Q: What does r2SCAN+D3(BJ) give for S substituting for Se (next to 1 Hf and 2 Sn) in Hf2ZrSn2Se10 (space group P-1) (1 in 20)?
A: The unit cell dimension a is 3.774 angstrom, the cell parameter along the b axis is 7.345 angstrom, the c lattice constant is 14.52 angstrom, the average nearest-neighbor distance at the 3-coordinate dopant site is 2.585 angstrom and the ΔV$_{atom}$/V$_{atom}$ is -0.541 %.

Q: What does r²SCAN give for Zn$_{2}$AuY$_{3}$ (space group P4/mmm)?
A: The unit cell dimension a is 3.574 angstrom, the c lattice constant is 10.67 angstrom, the calculated density is 7.239 g/cc, the nearest-neighbor distance averaged over all atoms is 3.076 angstrom and the minimum atomic pair distance r$_{min}$ is 3.059 angstrom.

Q: What does r²SCAN give for a silicon-for-aluminum substitution (Si$_{Al}$) in AlV$_{3}$Zr$_{2}$ (space group R$\bar{3}$m) (1 in 4)?
A: The unit cell dimension a is 5.081 angstrom, the c lattice constant is 13.45 angstrom, the average nearest-neighbor distance at the 12-coordinate dopant site is 2.796 angstrom and the ΔV$_{atom}$/V$_{atom}$ is -1.063 %.

Task: estimate the HSE06 result for Bi$_{2}$MgBa$_{2}$ (space group Ibam).
Answer: unit cell dimension a 7.557 angstrom, cell parameter along the b axis 14.59 angstrom, c lattice constant 7.191 angstrom, calculated density 6.004 g/cc, nearest-neighbor distance averaged over all atoms 3.198 angstrom and minimum atomic pair distance r$_{min}$ 2.945 angstrom

Task: estimate the PBEsol result for Os$_{2}$GdSi$_{2}$ (space group I4/mmm).
Answer: unit cell dimension a 4.128 angstrom, c lattice constant 9.710 angstrom, calculated density 11.92 g/cc, nearest-neighbor distance averaged over all atoms 2.540 angstrom and minimum atomic pair distance r$_{min}$ 2.382 angstrom

Task: estimate the r²SCAN result for Au substituting for Pd (11-fold site) in Pd2Ge (space group P31m) (1 in 18).
Answer: unit cell dimension a 6.688 angstrom, c lattice constant 3.516 angstrom, average nearest-neighbor distance at the 11-coordinate dopant site 2.834 angstrom and ΔV$_{atom}$/V$_{atom}$ 0.862 %

Task: estimate the r²SCAN result for a gold-for-silver substitution (AuAg) in Cu$_{6}$Ag (space group I4/mmm) (1 in 5).
Answer: unit cell dimension a 2.662 angstrom, c lattice constant 24.38 angstrom, average nearest-neighbor distance at the 12-coordinate dopant site 2.711 angstrom and ΔV$_{atom}$/V$_{atom}$ 0.139 %

Q: What does r²SCAN give for In$_{6}$Zr$_{5}$Y (space group Immm)?
A: The unit cell dimension a is 4.520 angstrom, the cell parameter along the b axis is 8.880 angstrom, the c lattice constant is 13.50 angstrom, the calculated density is 7.565 g/cc, the nearest-neighbor distance averaged over all atoms is 3.115 angstrom and the minimum atomic pair distance r$_{min}$ is 3.085 angstrom.

Q: What does r²SCAN give for Ta substituting for Sn in CdSnO3 (space group Pnma) (25% Ta)?
A: The unit cell dimension a is 5.618 angstrom, the cell parameter along the b axis is 7.953 angstrom, the c lattice constant is 5.507 angstrom, the average nearest-neighbor distance at the 6-coordinate dopant site is 2.007 angstrom and the ΔV$_{atom}$/V$_{atom}$ is 1.516 %.

Task: estimate the HSE06 result for Ag$_{2}$SiS$_{3}$ (space group P2$_{1}$/c).
Answer: unit cell dimension a 6.725 angstrom, cell parameter along the b axis 6.702 angstrom, c lattice constant 13.43 angstrom and angle β between the conventional lattice vectors a and c 118.6 °

Task: estimate the r²SCAN result for a gold-for-palladium substitution (Au$_{Pd}$) (site 2 of 4) in NiPd$_{9}$V$_{2}$ (space group P4/mmm) (1 in 36).
Answer: unit cell dimension a 3.860 angstrom, c lattice constant 11.66 angstrom, average nearest-neighbor distance at the 12-coordinate dopant site 2.779 angstrom and ΔV$_{atom}$/V$_{atom}$ 0.465 %

Q: What does r²SCAN give for MoTa (space group C2/m)?
A: The unit cell dimension a is 9.700 angstrom, the cell parameter along the b axis is 4.535 angstrom, the c lattice constant is 5.523 angstrom, the calculated density is 13.75 g/cc, the nearest-neighbor distance averaged over all atoms is 2.748 angstrom and the angle β between the conventional lattice vectors a and c is 124.4 °.

Task: estimate the r²SCAN result for Ge11Si5 (space group P1).
Answer: unit cell dimension a 3.955 angstrom, cell parameter along the b axis 6.851 angstrom and c lattice constant 13.12 angstrom

Q: What does r²SCAN give for a tin-for-silicon substitution (SnSi) in SrSiO$_{3}$ (strontium metasilicate) (space group Pm$\bar{3}$m) (1 in 8)?
A: The unit cell dimension a is 3.711 angstrom, the average nearest-neighbor distance at the 6-coordinate dopant site is 2.000 angstrom and the ΔV$_{atom}$/V$_{atom}$ is 4.437 %.

Task: estimate the r²SCAN result for a silver-for-palladium substitution (AgPd) (next to 8 Pd and 4 Te) in Au$_{2}$Pd$_{5}$Te (space group C2/m) (1 in 20).
Answer: unit cell dimension a 5.934 angstrom, cell parameter along the b axis 5.935 angstrom, c lattice constant 8.052 angstrom, average nearest-neighbor distance at the 12-coordinate dopant site 2.877 angstrom and ΔV$_{atom}$/V$_{atom}$ 0.697 %

Q: What does PBEsol give for a copper-for-calcium substitution (CuCa) in Sn$_{2}$CaSe$_{3}$ (space group C2/m) (1 in 5)?
A: The unit cell dimension a is 7.192 angstrom, the cell parameter along the b axis is 12.59 angstrom, the c lattice constant is 4.152 angstrom and the ΔV$_{atom}$/V$_{atom}$ is -2.148 %.

Q: What does r²SCAN give for Re substituting for Sn in Sn6SiO8 (space group F-43m) (8.33% Re)?
A: The unit cell dimension a is 10.26 angstrom, the average nearest-neighbor distance at the 2-coordinate dopant site is 1.913 angstrom and the ΔV$_{atom}$/V$_{atom}$ is -2.903 %.

Task: estimate the r²SCAN result for AlY$_{2}$MgN (space group P4/mmm).
Answer: unit cell dimension a 4.798 angstrom and c lattice constant 4.294 angstrom

Task: estimate the r²SCAN result for Ta10Nb3 (space group P-1).
Answer: unit cell dimension a 5.477 angstrom, cell parameter along the b axis 5.490 angstrom and c lattice constant 8.081 angstrom

Task: estimate the r²SCAN result for a zinc-for-vanadium substitution (Zn$_{V}$) in VTaO$_{5}$ (space group Pnma) (1 in 4).
Answer: unit cell dimension a 12.06 angstrom, cell parameter along the b axis 5.571 angstrom, c lattice constant 7.019 angstrom, average nearest-neighbor distance at the 4-coordinate dopant site 1.890 angstrom and ΔV$_{atom}$/V$_{atom}$ 2.357 %

Task: estimate the r²SCAN result for a hydrogen-for-oxygen substitution (HO) (6-fold site) in tetragonal strontium hafnate (1 in 18).
Answer: unit cell dimension a 5.760 angstrom, c lattice constant 8.261 angstrom, average nearest-neighbor distance at the 2-coordinate dopant site 2.090 angstrom and ΔV$_{atom}$/V$_{atom}$ 0.204 %

Task: estimate the r²SCAN result for a 2D sheet of LuH$_{2}$Br.
Answer: unit cell dimension a 3.648 angstrom and out-of-plane distance between the outermost atoms 6.927 angstrom

Task: estimate the r²SCAN result for a magnesium-for-hafnium substitution (MgHf) in Hf$_{2}$S (dihafnium sulfide) (space group P6$_{3}$/mmc) (1 in 16).
Answer: unit cell dimension a 3.376 angstrom, c lattice constant 11.79 angstrom, average nearest-neighbor distance at the 3-coordinate dopant site 2.692 angstrom and ΔV$_{atom}$/V$_{atom}$ 0.079 %

Task: estimate the PBEsol result for ScFeCo2C (space group P4/mmm).
Answer: unit cell dimension a 3.759 angstrom and c lattice constant 3.778 angstrom